Computed values

Q: What does r2SCAN+rVV10 give for Br-covered Mo(100) at a coverage of 1.3 Br atoms/nm², starting from the clean surface (A = 0.79 nm² per surface cell) (remark: a rebuilt layer, which a real surface needn't reach; r2SCAN+rVV10's magnetism here may be an artefact)?
A: The mean Bader charge of added Br bonded to 4 Mo is -0.64 e and the d_Br-Mo (avg.), added Br bound to 4 Mo is 2.867 Å.

Q: What does r2SCAN+rVV10//rev-vdW-DF2 give for the reaction Si(CH3)2(OCH(CH2N(CH3)2)(CH3))* → dmap* + Si(CH3)2* on Ni(111) (dmap: 1-dimethylamino-2-propoxide) (remark: the same calculation in rev-vdW-DF2 missed its lab check)?
A: The energy barrier for the surface reaction from the adsorbed initial state is 0.83 eV.

Q: What does r2SCAN give for a Ga atom (bonded to 5 O at 1.84 to 2.07 Å) in amorphous In-Ga oxide (In:Ga = 1:2) (defect-free, quenched sample 5) (remark: such values missed their lab check; a learned potential made the glass; the sign means little, as η is near 1)?
A: The ⁷¹Ga quadrupolar coupling constant C_Q is -15.3 MHz and the EFG tensor asymmetry is 0.92.

Q: What does RPBE//r2SCAN+rVV10 give for the reaction Hf* + F* + Htfac(g) → Hf(tfac)* + HF(g) (tfac = trifluoroacetylacetonate) at a top Hf atom (originally bonded to 6 F; already out on the surface, 6.3 Å from its lattice site) on fluorinated monoclinic HfO2(-111), with 18.3 F per nm² (in a rebuilt form of the surface, 1.31 nm² cell) (remark: not checked against measurements; the surface has many rebuilt forms, and lower ones may exist; the surface is metastable, as it has a lower form)?
A: The ligand uptake energy (negative = exothermic) is 0.55 eV.

Task: estimate the rev-vdW-DF2 result for Si(CH3)2(CHCH2)* → Si(CH3)(CHCH2)* + CH3* on the Al/Cu-terminated η2-CuAl(001) surface, indexed with b < c < a (remark: this method missed its lab check; the saddle has no imaginary mode on a rigid slab; the surface itself rearranges).
Answer: energy barrier for the surface reaction from the adsorbed initial state 1.15 eV

Q: What does r2SCAN ΔSCF give for a metal with a share of the trapped electrons at an O vacancy holding one H (charge -1; with two electrons trapped on metals) in amorphous oxide of In and Zn in the atomic ratio 2:1 (remark: not checked against measurements; a learned potential made the glass; most sites may ionize in a larger cell; some sites aren't minima in HSE06; some sites include a lasting rearrangement of the glass; most sites are probably less stable than at charge +1)?
A: The In 3d binding energy shift scatter (1σ, 32 sites where the selected atom is In) is 0.18 eV and the Zn 2p binding energy shift scatter (1σ, 5 sites where the selected atom is Zn) is 0.26 eV.

Q: What does r2SCAN+rVV10 give for the etch step (*O)3Si(NH2) + HF(g) → (*O)2SiF(NH2) + *OH (HF breaking the Si-O back bond) on NH2-terminated α-cristobalite SiO2(101) at 4.9 NH2 nm⁻² (1.63 nm² slab model) (remark: the surface is metastable, as it has a lower form)?
A: The E_HOMO (slab, before reaction, vs. vacuum) is -5.93 eV, the LUMO level of the slab before the etch step (E_vac = 0) is -0.49 eV and the dipole change Δμ per cell along the outward surface normal (adsorbed-product state minus starting surface) is -0.05 e Å.

Q: What does r2SCAN give for wurtzite ZnO with Be on 25% of the cation sites ((0001) film at -3% biaxial strain, one quasi-random Zn36Be12O48 cell, uniform polarization reversal through the layered hexagonal structure) (remark: not checked against measurements)?
A: The ΔEsw (switching barrier) is 286.4 meV per formula unit, the energy difference between the reversed and initial states at fixed dopant positions is -2.3 meV per formula unit and the spontaneous polarization Ps (half the switched charge along c) is 103.4 μC cm⁻².